Within rev-vdW-DF2, the band of the torsion of OH bonded to Si (one mode per cell) at the reacting site before the step O-H* + O-SiMe2(NMe2)* → (O)2SiMe2* + HNMe2 (earlier: SiMe2(NMe2)2 binds at O-H and loses NMe2 as HNMe2) on a-SiO$_2$ with 4.1 surface OH sites per nm² (in-plane cell area of 1.5 nm²) (remark: not checked against measurements; one small patch, and a learned potential made the glass) is found to have an infrared intensity (per cell, field normal to the surface) of 1.1 km/mol.
Within LAK on r2SCAN geometries, an O atom (bonded to 1 In and 2 Ga; 3.71 Å from the defect) at interstitial H (charge -1; as a hydroxyl; nearest metals Zn at 2.5 Å, Ga at 2.5 Å, In at 2.6 Å, In at 2.7 Å and Zn at 3.0 Å) in low-density a-InGaZnO$_4$ (ρ = 5.24 g/cm³) (remark: such values missed their lab check; a learned potential made the glass; metals trap two of the electrons, and in HSE06 such forms are almost never as stable as charge +1; includes a lasting rearrangement of the glass) is found to have a quadrupole coupling C_Q of ¹⁷O of 5.11 MHz.